Simulation summary

formula & symmetry & method & result \\
\hline
Fe-Ni-Pt compound Fe$_3$Ni$_4$Pt$_4$ & Immm & DFT (r2SCAN) & magnetic polarization J 1.15 T; spin polarisation at the Fermi level -61 % \\
silver lead neptunium chloride Ag$_2$PbNpCl$_8$ & P$\bar{1}$ & r2SCAN+rVV10 & magnetic polarization J 0.11 T \\
Sc-Bi compound Sc$_5$Bi & Cmmm & DFT (r2SCAN) & magnetic polarization J 0.28 T; spin polarisation at the Fermi level 28 % \\
vanadium iron arsenide VFe$_3$As$_4$ & Pm & DFT (r2SCAN) & magnetic polarization J 0.30 T; spin polarisation at the Fermi level -58 % \\
cesium cerium protactinium selenide Cs$_2$Ce$_2$PaSe$_6$ & C2/m & r2SCAN+rVV10 & magnetic polarization J 0.028 T \\
calcium uranium hafnium nitride Ca$_2$UHfN$_4$ & P2/m & DFT (r2SCAN) & magnetic polarization J 0.18 T; spin polarisation at the Fermi level 44 % \\
Y2ZnIn2 & Amm2 & DFT (r2SCAN) & magnetic polarization J 0.051 T; spin polarisation at the Fermi level 17 % \\
Mg-Fe-Rh-Sn compound Mg$_2$FeRh$_4$Sn & P4/mmm & DFT (r2SCAN) & magnetic polarization J 0.46 T; spin polarisation at the Fermi level -23 % \\